DFT results

Q: What does PBEsol with spin–orbit coupling give for B33 HfNi?
A: The a-axis plasma energy is 4.2 eV, the ω_p (E ∥ b) is 3.7 eV and the plasma frequency ω_p along c is 3.4 eV.

Q: What does DFT-r2SCAN give for AgScZrS4 [Imma] (at 300 K)?
A: The grain-interior phonon thermal conductivity parallel to a at 100 nm grain size is 1.8 W/m·K, the intragrain lattice thermal conductivity along b for a grain size of 100 nm is 1.6 W/m·K and the κ_L ∥ c (within one 100 nm grain) is 1.4 W/m·K.

Q: What does r2SCAN+rVV10 and r2SCAN give for yttrium sesquichloride [#12]?
A: The frequency of the strongest IR mode is 189 cm^-1, the integrated molar absorption coefficient of the strongest IR band is 157 km/mol, the total intensity of the IR-active modes is 795 km/mol and the max. polar LO freq. is 269 cm^-1.

Task: estimate the DFT-r2SCAN result for Ge2Rh2Tb [#139].
Answer: % change in a per 1% change in cell volume 0.34 and Δc/c (%) per 1% ΔV/V 0.33

Task: estimate the DFT-r2SCAN result for FeGeMo [#216] (at T = 300 K).
Answer: heat-carrier mean free path (median) 51 nm, median v_g (heat carriers) 3.4 km s⁻¹ and thermal-conductivity-weighted median phonon lifetime 12 ps

Q: What does r2SCAN+U+rVV10 give for cesium tetrachlorocobaltate(II) [#62]?
A: The constant-volume specific heat capacity at 298 K is 0.358 J/g·K.

Task: estimate the r2SCAN+U result for BiCoRuO6 [P312] (at 300 K).
Answer: ω at 50% κ_ph accumulation 68 cm^-1 and ω at 90% κ_ph accumulation 270 cm^-1

Q: What does r2SCAN with spin–orbit coupling give for electrons in AuI7Pb2 [#2] (remark: The undoped crystal's own electrons and holes change the coefficient by 10 μV/K or more up to 10¹⁹ per cm³ at 900 K, and the second set's often at heavier doping and lower temperature too. Those values hang on the gap, and on giving electrons and holes the same relaxation time. r2SCAN usually makes a gap too narrow. HSE06 gives these bands a gap of 1.29 eV)?
A: The peak τ-scaled power factor σS²/τ at 300 K is 25 ×10¹⁰ W/(m K² s), the peak τ-scaled power factor σS²/τ at 600 K is 35 ×10¹⁰ W/(m K² s) and the peak τ-scaled power factor σS²/τ at 900 K is 35 ×10¹⁰ W/(m K² s).